Calculated properties

Within r2SCAN+rVV10 with the gap of HSE06, with independent particles, cubic Zr<sub>3</sub>Ni<sub>3</sub>Sb<sub>4</sub> in I-43d is found to have an Im(ñ) of the film at 193 nm of 2.42 and a real part of the film's complex refractive index at 193 nm of 1.81.
tetragonal ZnBeGe<sub>2</sub>N<sub>4</sub> in I-4 was studied in r2SCAN with the gap of HSE06, with independent particles, where its Im(ñ) of the film at 193 nm equals 0.49 and its real part of the film's complex refractive index at 193 nm equals 2.74.
Within r2SCAN+U with the gap of HSE06, with independent particles, pyrochlore Lu2V2O7 in Fd-3m is found to have an Im(ñ) of the film at 193 nm of 0.75 and a real part of the film's complex refractive index at 193 nm of 2.12.
Sr3Cu2Sn7 in Cmmm was studied in r2SCAN, with independent particles, where its Im(ñ) of the film at 193 nm equals 1.81 and its real part of the film's complex refractive index at 193 nm equals 0.94.
Within r2SCAN, with independent particles, TbAgSn in P63mc is found to have an Im(ñ) of the film at 193 nm of 1.96, a real part of the film's complex refractive index at 193 nm of 1.07 and a film thickness required to reach an optical density of 3 at 193 nm of 57 nm.
trigonal Ba<sub>5</sub>Cr<sub>5</sub>O<sub>14</sub> in P-3m1 was studied in r2SCAN+U with the gap of HSE06, with independent particles, where its Im(ñ) of the film at 193 nm equals 0.78 and its real part of the film's complex refractive index at 193 nm equals 2.55.
Sb4TeSe2 in R-3m was studied in r2SCAN+D4, with independent particles, where its Im(ñ) of the film at 193 nm equals 1.66 and its real part of the film's complex refractive index at 193 nm equals 0.98.
Within r2SCAN+rVV10, with independent particles, tetragonal Pd<sub>5</sub>Au<sub>2</sub>Sn in I4/mmm is found to have an Im(ñ) of the film at 193 nm of 1.47, a real part of the film's complex refractive index at 193 nm of 1.49 and a film thickness required to reach an optical density of 3 at 193 nm of 74 nm.
Within r2SCAN with the gap of HSE06, with independent particles, tetragonal Sr<sub>2</sub>Cu<sub>3</sub>O<sub>4</sub>Cl<sub>2</sub> in I4/mmm is found to have an Im(ñ) of the film at 193 nm of 0.14 and a real part of the film's complex refractive index at 193 nm of 1.82.
Ga4Sb3As in I-42m was studied in r2SCAN+rVV10 with the gap of HSE06, with independent particles, where its Im(ñ) of the film at 193 nm equals 2.67, its real part of the film's complex refractive index at 193 nm equals 1.09 and its film thickness required to reach an optical density of 3 at 193 nm equals 41 nm.
monoclinic Dy<sub>3</sub>NiSn<sub>3</sub> in C2/m was studied in r2SCAN, with independent particles, where its Im(ñ) of the film at 193 nm equals 2.30 and its real part of the film's complex refractive index at 193 nm equals 1.43.
monoclinic Ba<sub>2</sub>(O<sub>2</sub>)F<sub>2</sub> in C2/m was studied in r2SCAN with the gap of HSE06, with independent particles, where its Im(ñ) of the film at 193 nm equals 0.11 and its real part of the film's complex refractive index at 193 nm equals 1.91.
Within r2SCAN+rVV10, with independent particles, chalcopyrite CdSnSb<sub>2</sub> is found to have an Im(ñ) of the film at 193 nm of 2.06, a real part of the film's complex refractive index at 193 nm of 0.84 and a film thickness required to reach an optical density of 3 at 193 nm of 55 nm.
Within r2SCAN, with independent particles, Mn2Pd3 in I4/mmm is found to have an Im(ñ) of the film at 193 nm of 1.75, a real part of the film's complex refractive index at 193 nm of 1.07 and a film thickness required to reach an optical density of 3 at 193 nm of 64 nm.
Within r2SCAN, with independent particles, tetragonal La<sub>4</sub>Cu<sub>2</sub>F in I4/mmm is found to have an Im(ñ) of the film at 193 nm of 1.48 and a real part of the film's complex refractive index at 193 nm of 0.84.
monoclinic Fe<sub>8</sub>Al<sub>2</sub>Si in C2/m was studied in r2SCAN, with independent particles, where its Im(ñ) of the film at 193 nm equals 1.71 and its real part of the film's complex refractive index at 193 nm equals 1.98.
tetragonal CuZn<sub>2</sub>GaSe<sub>4</sub> in I-4 was studied in r2SCAN with the gap of HSE06, with independent particles, where its Im(ñ) of the film at 193 nm equals 1.75 and its real part of the film's complex refractive index at 193 nm equals 2.98.
Within r2SCAN, with independent particles, cubic NpIn<sub>3</sub> in Pm-3m is found to have an Im(ñ) of the film at 193 nm of 2.29, a real part of the film's complex refractive index at 193 nm of 0.95 and a film thickness required to reach an optical density of 3 at 193 nm of 49 nm.
Within r2SCAN, with independent particles, cubic Ba<sub>3</sub>InO in Pm-3m is found to have an Im(ñ) of the film at 193 nm of 0.79 and a real part of the film's complex refractive index at 193 nm of 1.02.
Within r2SCAN, with independent particles, rhombohedral Sc<sub>2</sub>SiTe in R-3m is found to have an Im(ñ) of the film at 193 nm of 1.82 and a real part of the film's complex refractive index at 193 nm of 1.61.
Within r2SCAN, with independent particles, UPd6Cu in P4/mmm is found to have an Im(ñ) of the film at 193 nm of 2.04 and a real part of the film's complex refractive index at 193 nm of 1.22.
PrCuCd in P-62m was studied in r2SCAN, with independent particles, where its Im(ñ) of the film at 193 nm equals 1.70 and its real part of the film's complex refractive index at 193 nm equals 0.96.
Within r2SCAN, with independent particles, orthorhombic Hf<sub>3</sub>Rh<sub>4</sub>Si<sub>4</sub> in Immm is found to have an Im(ñ) of the film at 193 nm of 1.96, a real part of the film's complex refractive index at 193 nm of 2.22 and a film thickness required to reach an optical density of 3 at 193 nm of 53 nm.
trigonal MgAl<sub>2</sub>Si<sub>2</sub> in P-3m1 was studied in r2SCAN, with independent particles, where its Im(ñ) of the film at 193 nm equals 2.50, its real part of the film's complex refractive index at 193 nm equals 0.55 and its film thickness required to reach an optical density of 3 at 193 nm equals 46 nm.
Mn2ZnGa in P4/mmm was studied in r2SCAN, with independent particles, where its Im(ñ) of the film at 193 nm equals 2.21 and its real part of the film's complex refractive index at 193 nm equals 1.37.
monoclinic Fe<sub>2</sub>Co<sub>2</sub>Al<sub>7</sub> in C2/m was studied in r2SCAN, with independent particles, where its Im(ñ) of the film at 193 nm equals 2.73 and its real part of the film's complex refractive index at 193 nm equals 1.37.
CaSc2O4 in Cmce was studied in r2SCAN with the gap of HSE06, with independent particles, where its Im(ñ) of the film at 193 nm equals 0.12 and its real part of the film's complex refractive index at 193 nm equals 2.60.
tetragonal CaCoN in P4<sub>2</sub>/mmc was studied in r2SCAN with the gap of HSE06, with independent particles, where its Im(ñ) of the film at 193 nm equals 1.30 and its real part of the film's complex refractive index at 193 nm equals 1.47.
Within r2SCAN+rVV10, with independent particles, KPd2As2 in I4/mmm is found to have an Im(ñ) of the film at 193 nm of 1.66, a real part of the film's complex refractive index at 193 nm of 1.67 and a film thickness required to reach an optical density of 3 at 193 nm of 65 nm.
Rh2ZnH2 in I4/mmm was studied in r2SCAN, with independent particles, where its Im(ñ) of the film at 193 nm equals 1.30, its real part of the film's complex refractive index at 193 nm equals 2.20 and its film thickness required to reach an optical density of 3 at 193 nm equals 81 nm.
wolframite-type NiWO<sub>4</sub> was studied in r2SCAN+U with the gap of HSE06, with independent particles, where its Im(ñ) of the film at 193 nm equals 1.46 and its real part of the film's complex refractive index at 193 nm equals 2.17.
Within r2SCAN, with independent particles, V2GaC in P63/mmc is found to have an Im(ñ) of the film at 193 nm of 3.05, a real part of the film's complex refractive index at 193 nm of 2.00 and a film thickness required to reach an optical density of 3 at 193 nm of 34 nm.